formula  space group  case  functional  volume [Å³/atom]
PdHf2Si2  Immm, No. 71  at 4.5 GPa  DFT-LDA  15.5